We ran the RPA on the bulk modulus (on r2SCAN's orbitals) on In5As3S3 in Cm and found that its B0 (RPA) is 39.1 GPa.
When MgZrN2 in I41/amd is calculated with r2SCANh, the enthalpy of formation is -1.63 eV atom⁻¹.
We ran r2SCAN+rVV10 on BaGa2Te2Se2 in Cccm and found that its mean atomic volume is 32.1 Å³ per atom.
When Na3BS3 in C2/c is calculated with the RPA on formation and cohesion (on r2SCAN's orbitals), the ΔEf^RPA is -1.18 eV atom⁻¹ and the RPA cohesive energy is 3.58 eV atom⁻¹.
We ran r2SCAN+rVV10 on SbAs3Te6 in P21/m and found that its theoretical density is 5.90 g/cc, its E_compound − E_competing phases is 31 meV atom⁻¹ and its cohesive energy of the solid is 2.71 eV atom⁻¹.
We ran r²SCAN on the (201) surface of MnCoSi2 in P21 and found that its surface energy is 1.82 J/m2.
When Li4InF7 in F-43m is calculated with the RPA on formation and cohesion (on r2SCAN's orbitals) (remark: from fcc In), the ΔEf^RPA is -3.003 eV atom⁻¹.
When CaSi7N10 in Pc is calculated with G0W0 from r2SCAN, before the exciton, the theoretical G0W0 band gap without excitonic effects is 5.77 eV.
When BaIn2C2 in P-3m1 is calculated with the Wannier-Mott model (on r2SCAN's masses and permittivity) (remark: by the Wannier-Mott model), the theoretical exciton binding energy Eb accounted for in the optical band gap is 0.00 eV.
When Mn2ZrF8·6H2O in C2/c is calculated with the RPA on the spins' coupling (on r2SCAN+U's orbitals) (remark: too small to rank the orders), the FM stabilisation energy in the random-phase approximation (RPA) is -2 meV per magnetic atom.
When Eu3GeO in Imma is calculated with r²SCAN, the maximum local moment m_max is 6.67 μB, the μ0M is 2.06 T, the abs(P(EF)) is 100 % and the lowest energy among non-FM spin configurations, referenced to FM is 22 meV per magnetic atom.
We ran r²SCAN on Sr2Al3Si in Pmm2 and found that its shear modulus is 40 GPa and its modulus of elasticity is 94 GPa.